Simulation summary

Task: estimate the r2SCAN0 result for Ca$_{24}$Mg$_{7}$SnO$_{32}$ (Fmmm).
Answer: formation energy -3.00 eV/atom

Q: What does r2SCAN give for Ba$_{3}$SnS$_{4}$ (Pm$\bar{3}$m)?
A: The magnetization M is 0.00 μB/atom.

Q: What does r2SCAN give for ScMg$_{12}$ (I4/mmm)?
A: The formation energy is 0.05 eV/atom.

Q: What does r2SCAN give for a single copper impurity atom in Ru$_{3}$Si (P4/mmm)?
A: The Cu solution enthalpy is 0.67 eV, the solution energy of Cu referenced to its chemical potential at saturation is 0.67 eV, the volume change per Cu solute atom is -0.4 Å³ and the excess of the dissolution enthalpy at saturation over its element-referenced value is 0.00 eV.

Task: estimate the HSE06 result for thallium calcium bromide (Cmcm).
Answer: computed bandgap 4.62 eV

Q: What does r2SCAN give for Y$_{2}$Co$_{3}$Al (R$\bar{3}$m) (NSP calculation)?
A: The cell volume per atom is 15.7 Å3/atom.

Task: estimate the HSEsol result for Ba$_{4}$Nb$_{2}$O$_{9}$ (P321).
Answer: computed bandgap 5.27 eV

Task: estimate the r2SCAN+rVV10 result for NaMgBi (P$\bar{6}$2m).
Answer: formation energy -0.45 eV/atom

Task: estimate the r2SCAN result for Nd$_{2}$Mn$_{3}$CuGe$_{4}$ (P$\bar{4}$m2).
Answer: G 57 GPa and modulus of elasticity 140 GPa

Task: estimate the r2SCAN+rVV10 result for melilite-type Sr$_{2}$Al$_{2}$SiO$_{7}$.
Answer: formation energy -3.34 eV/atom
In experiments on Sr2Al2SiO7 (P-421m), the formation enthalpy is -941.83 kcal/mol (298 K).

Task: estimate the the study of a defect (r2SCAN, against HSE06's band edges) result for the O interstitial ($\mathrm{O_{i}}$) in Cu$_{2}$HgSnTeS$_{3}$ (Cm).
Answer: mid-gap defect formation energy in the most favourable chemical-potential limit 2.09 eV and interstitial formation energy at mid-gap (elemental reference) -0.48 eV

Q: What does r2SCAN+rVV10 give for In$_{15}$VSe$_{16}$S$_{8}$ (Cm)?
A: The computed bandgap is 1.33 eV.

Task: estimate the r2SCAN result for Zr$_{4}$Cu$_{3}$ (I4/mmm) (remark: the magnetic order is undecided).
Answer: maximum magnetic moment on an individual atom 0.40 Bohr magnetons, μ$_{0M}$ 0.00 T, spin polarization ratio at the Fermi energy (absolute value) 0.00 % and energy of the lowest non-ferromagnetic order relative to the ferromagnetic state -4 meV per magnetic atom

Task: estimate the HSE06 result for SrSi$_{7}$P$_{10}$ (P1).
Answer: computed E$_{g}$^dir 1.48 eV and computed E$_{g}$^SOC 1.36 eV

Q: What does r2SCAN give for Ta4Pd (Fmmm)?
A: The cell volume per atom is 17.3 Å3/atom.

Task: estimate the the study of doping limits (r2SCAN+rVV10, against HSE06's band edges) result for Zn$_{2}$AsI (I$\bar{4}$2d).
Answer: E$_{C}$ − E$_{F}$ at the n-type doping limit 0.79 eV and p-type Fermi-level pinning energy above the valence-band maximum 0.28 eV